When a polar Pca2_1 Hf0.5Zr0.5O2(001) slab between the N faces of two TiN(111) electrodes shorted together (8 cation planes thick, ordered alloy, rock-salt TiN strained to fit the film, abrupt single-domain model, polarization counted from cubic fluorite, with 1 O added for each outermost cation at its top interface) is calculated with PBEsol on r2SCAN+rVV10 geometries (remark: not checked against measurements; an electrode reconstructed; sensitive to spin), the difference in average electron barrier height of the two interfaces (polarization up minus down) is -1.72 eV.
We ran r2SCAN+rVV10 on a w-Al0.67Sc0.33N(0001) capacitor (Pt(111) electrodes, shorted, V = 0) (8 cation planes thick, ordered alloy with zigzag chains of the rarer cation, fcc Pt strained to fit the film, abrupt single-domain model, with Ga in place of all the outermost cations at its top interface) (remark: not checked against measurements) and found that its difference in average electron barrier height of the two interfaces (polarization up minus down) is 0.12 eV, its net energy change on reversing the polarization from down to up is -0.62 J/m^2 and its bias VTE on the top electrode for degenerate ±P states (linear approximation) is 0.28 V.
We ran TASK on r2SCAN+rVV10 geometries on a shorted capacitor of wurtzite Al0.67Sc0.33N (0001) between Ti-ended TiN(111) electrodes (8 cation planes thick, ordered alloy with zigzag chains of the rarer cation, rock-salt TiN strained to fit the film, abrupt single-domain model, with Sc in place of all the outermost cations at its top interface) (remark: not checked against measurements; the electrode is strained by up to 5.6%; carriers spilled into the film in r2SCAN+rVV10, so barriers and fields reflect a pinned band edge, not the interface) and found that its difference in average electron barrier height of the two interfaces (polarization up minus down) is 0.53 eV.
We ran RPBE on r2SCAN+rVV10 geometries on a shorted capacitor of tetragonal (P4mm) PbZr0.5Ti0.5O3 (001) between Ir-ended IrAl(001) electrodes (16 cation planes thick, ending in (Zr,Ti)O2 below and PbO above, ordered alloy, CsCl-type IrAl strained to fit the film, abrupt single-domain model) (remark: not checked against measurements; the electrode is strained by up to 5.7%; sensitive to the k-mesh; carriers spilled into the film in r2SCAN+rVV10, so barriers and fields reflect a pinned band edge, not the interface) and found that its difference in average electron barrier height of the two interfaces (polarization up minus down) is 0.58 eV.
We ran PBEsol on r2SCAN+rVV10 geometries on FE Hf0.5Zr0.5O2(111) (Pca2_1) between (111)-oriented platinum plates with no voltage across them (6 cation planes thick, ordered alloy, fcc Pt strained to fit the film, abrupt single-domain model, polarization counted from cubic fluorite, with Nb in place of all the outermost cations and 1/2 O added for each outermost cation at its top interface) (remark: not checked against measurements; an electrode reconstructed; rough, as the potential in the film isn't linear) and found that its difference in average electron barrier height of the two interfaces (polarization up minus down) is 0.01 eV.